compound & symmetry & system & functional & result \\
\hline
TaSi2C3 & P3m1, No. 156 & - & GGA-PBEsol & cell volume per atom 11.6 Å^3/atom \\
KScHf2O6 & P4/mmm & - & r²SCAN & a 4.022 angstrom; c-axis lattice parameter 8.114 angstrom; crystallographic density D_x 6.795 g/cm³; mean distance to the closest neighbouring atom 2.166 angstrom \\
GaIn2P3 & Imm2, No. 44 & +1.5% strain along [100], no Poisson relaxation & LDA & mean distance to the closest neighbouring atom 2.413 angstrom; d_min(P–first shell) 2.343 angstrom; longest P bond length in the first coordination shell 2.534 angstrom \\
Cu2InGaSe4 & C2 & - & GGA-PBE & a 8.166 angstrom; length of lattice vector b 11.55 angstrom; c-axis lattice parameter 5.775 angstrom; crystallographic density D_x 5.409 g/cm³; mean distance to the closest neighbouring atom 2.469 angstrom \\